gaseous W(CO)5(NMe3) (name: pentacarbonyl(trimethylamine)tungsten) was studied in ωB97M-V//ωB97X-D3(BJ), where its weight of W-centered 5d orbitals in the vertical-ionization hole orbital equals 62 %, its weight of O-centered 2p orbitals in the vertical-ionization hole orbital equals 20 %, its weight of C-centered 2p orbitals in the vertical-ionization hole orbital equals 14 % and its r$_{rms}$ of the orbital vacated on vertical ionisation equals 1.9 angstrom. Within ωB97M-V//ωB97X-D3(BJ), gaseous W(CO)4(thf) (name: tetracarbonyl(tetrahydrofuran)tungsten) is found to have a weight of W-centered 5d orbitals in the vertical-ionization hole orbital of 54 %, a weight of O-centered 2p orbitals in the vertical-ionization hole orbital of 24 %, a weight of C-centered 2p orbitals in the vertical-ionization hole orbital of 16 % and a r$_{rms}$ of the orbital vacated on vertical ionisation of 1.9 angstrom.